Computed values

FeSi-type RuSi (space group P213), interstitial Ar | r2SCAN meta-GGA | Bader charge on Ar for defect charge state q = +2: -0.27 e | Bader charge on Ar for defect charge state q = +1: -0.27 e